DFT results

- zinc monosulfide (ZnS) in F-43m, N on S's site at the Zn core of the 30° Shockley partial, Burgers vector 1/6⟨112⟩, line along ⟨110⟩, glide plane (111), core structure: glide set, unreconstructed, one defect per 15.2 Å of line: DFT-r2SCAN shortest interatomic distance to N at the core in charge state -1 1.88 Å, Löwdin charge on N at the dislocation core in charge state -1 -1.65 e, core-centre distance of the minimum-energy site, charge -1 2.4 Å, excess Voronoi volume, in the undecorated dislocation core, of the lowest-energy site for defect charge -1 -1.8 %